Cd5HgS6 [P3m1, no. 156]
functional: DFT-r2SCAN
a: 4.174 Å
lattice parameter c: 20.36 Å

ZrTiO4 [P2/c], (001) surface, 10.3 Å film
functional: DFT (LDA)
valence band maximum below the vacuum level: 6.49 eV

CoCuO4 [Cmmm]
functional: DFT-PBEsol
remark: doubtful
ΔEf: -0.62 eV/atom

Au2S (gold(I) sulfide) [Pn-3m, no. 224], lead substitutional on gold (Pb_Au), 1-in-16 replacement
functional: PET-OMAD-S (machine-learned potential)
remark: doubtful: the cells may differ in a second way, such as a distortion that only some of them made, so their differences needn't come from the stated change
substitutional energy: -0.26 eV